Computed values

Crystal; Space group; System; Theory; Remark; Surface energy γ [J m⁻²]; experiment
HfSnO4; P21/c; (001) surface, 5.3 Å film; DFT (r2SCAN); -; 1.5; -
PdPt3Mo2; Pmm2; (110) face, 4.5 Å thick layer; PET-OMat-S (machine-learned potential); -; 1.8; -
ordered Ga0.5Al0.5As; P3m1; (11-20) face, 10.0 Å thick layer; DFT (PBEsol); -; 0.7; -
α-cristobalite SiO2; P41212; (001) surface, 10.7 Å film; DFT (PBE); -; 1.9; SiO2 (phase not stated): mean surface energy 0.307 J/m² (silica)
ordered Sc0.6In0.2Al0.2N; Cm; (010) face, 4.5 Å thick layer; DFT (r2SCAN); doubtful: it includes the strain energy of another functional's geometry; 1.1; -
half-Heusler FeTaSb; -; (110) face, 18.9 Å thick layer; MACE-MPA-0 (machine-learned potential); -; 1.6; -
PdFeSi2; P21; (001) face, 18.7 Å thick layer; MACE-MPA-0 (machine-learned potential); -; 1.5; -
MnLi2O2; P-3m1; (0001) face, 5.2 Å thick layer; DFT (PBE); doubtful: it includes the strain energy of another functional's geometry; 0.4; -
Sn2AuLi; P-3m1; (10-10) face, 15.0 Å thick layer; DFT (r2SCAN); doubtful: it includes the strain energy of another functional's geometry; 0.7; -
Al2BAs3; P3m1; (11-20) face, 5.8 Å thick layer; PW91; doubtful: it includes the strain energy of another functional's geometry; 0.6; -
PtPdGeSi; Pmn21; (100) surface, 3.6 Å film; DFT (PBE); -; 0.9; -
HfTiN; Cmmm; (010) surface, 15.0 Å film; DFT (PBE); doubtful: it includes the strain energy of another functional's geometry; 2.6; -
GdN; Fm-3m; (001) surface, 7.3 Å film; PET-OMat-S (machine-learned potential); -; 0.8; -
Ag2SrAs2; P4/nmm; (100) face, 6.6 Å thick layer; DFT (PBEsol); -; 0.8; -
PbSbS2Br; C2/m; (100) face, 20.5 Å thick layer; LAK; doubtful: it includes the strain energy of another functional's geometry; 0.2; -
ordered Ga0.2Al0.8As; R3m; (11-20) face, 6.1 Å thick layer; MACE-MPA-0 (machine-learned potential); -; 0.6; -